Computed values

## Ti3Co4Al (P4/mmm)
MACE-MPA-0 (machine-learned potential) results
remark: without LO-TO splitting
maximum zone-center phonon frequency (no LO-TO splitting): 357 1/cm

## C₁₀H₄N₂S₂ (P1̄, no. 2)
HSE06+D3 results
theoretical min. direct gap: 3.008 eV
hole eff. mass (directional harmonic avg.): 2.136 m0

## SbGaO₃ (Pnma, no. 62)
DFT-LDA results
theoretical min. direct gap: 2.015 eV

## GeC (P3m1, no. 156), -3% biaxial strain in (0001), no Poisson relaxation
r2SCAN+rVV10 results
mean nearest-neighbour (NN) spacing: 1.852 Å
shortest bond length from C to its first coordination sphere: 1.677 Å
distance from carbon to the furthest atom in its first coordination sphere: 1.980 Å

## CrPb₂ (P6₂22, no. 180)
PET-OMat-S (machine-learned potential) results
heat of formation: 0.5 eV per atom

## C15 UAl₂
MACE-MPA-0 (machine-learned potential) results
atomic volume: 19 Å^3/atom

## BaSrRh2O6 (P3m1), +3.6% biaxial strain in the (0001) plane, other dimensions held
r2SCAN meta-GGA results
mean nearest-neighbour (NN) spacing: 2.133 Å
shortest bond length from Rh to its first coordination sphere: 2.002 Å
distance from rhodium to the furthest atom in its first coordination sphere: 2.029 Å

## Pd3Au2Al (Cmmm), -2% biaxial strain in the (001) plane
r2SCAN meta-GGA results
N(E) within ~0.4 eV of E_F: 0.288 states/eV per atom
strain energy: 3.818 meV per atom
average in-plane stress (σ_xx + σ_yy)/2 (tensile > 0): -1.974 GPa

## ZrAs₂O₆F₂ (P3̄m1, no. 164), +2.4% [0001] uniaxial strain, lateral dimensions fixed
GW (G0W0@HSE06) results
theoretical band gap E_g: 7.5 eV

## Rb₂MgCl₂Br₂ (I4/mmm, no. 139)
SevenNet-l3i5 (machine-learned potential) results
atomic volume: 32 Å^3/atom

## hieratite (K₂SiF₆)
DFT (PBEsol) results
static dielectric constant ε_0: 6

## Mg4ZnS5 (R3m), +1.5% uniaxial strain along [11-20], other dimensions held
HSE06 hybrid DFT results
theoretical min. direct gap: 3.801 eV
strain energy: 1.420 meV per atom
σ (uniaxial, tension positive): 1.470 GPa

## Pt5CuP (P4/mmm), -1.5% biaxial strain in the (001) plane
r2SCAN meta-GGA results
atomic volume: 15 Å^3/atom

## HfZrTi₂Se₈, two-dimensional (2D) nanosheet
HSE06 hybrid DFT results
electron affinity: 5.2 eV

## Ca₃IrO₆ (Fm3̄m, no. 225)
DFT (PBEsol) results
remark: doubtful: two programs disagree under PBEsol
N(E) within ~0.2 eV of E_F: 0.564 states/eV per atom

## Sn₂TiS₂Se₄ (P3m1, no. 156)
HSE06+D3 results
atomic volume: 24 Å^3/atom

## ordered Mo₀.₅W₀.₅O₃ (P4mm, no. 99), uniaxial [110] strain of -1.6%
SevenNet-l3i5 (machine-learned potential) results
strain energy: 5.054 meV per atom
σ (uniaxial, tension positive): -6.930 GPa

## C7H3F2N (P21/m), at 2 GPa
G0W0+BSE results
binding energy of the lowest zero-momentum exciton: 1.335 eV
lowest optically allowed excitonic transition energy: 4.228 eV
RI at 589 nm (incl. excitons): 1.778

## ordered Sn₀.₅Si₀.₅O₂ (Cc, no. 9)
PBE0@PBE results
theoretical band gap E_g: 5.6 eV

## Pd7Cu (Fm-3m)
GFN1-xTB (tight binding) results
polycrystalline longitudinal sound velocity: 3.864 km s⁻¹
transverse sound velocity v_t of the polycrystalline aggregate: 1.244 km s⁻¹
elastic Debye temperature θ_D: 169.3 K

## WCo₂Zn (P4/mmm, no. 123)
PBEsol+SOC results
N(E) within ~0.2 eV of E_F: 0.721 states/eV per atom

## C₆H₈N₂ (P2₁/c, no. 14), under an applied pressure of 4.5 GPa
rVV10 results
remark: without LO-TO splitting
maximum zone-center phonon frequency (no LO-TO splitting): 3097 1/cm

## Sr₂Pd₃Ag₄ (Fmmm, no. 69)
DFT-LDA results
N(E) within ~0.2 eV of E_F: 0.315 states/eV per atom

## Ca₃Al₂P₄ (C2/c, no. 15)
DFT (PBEsol) results
atomic volume: 22 Å^3/atom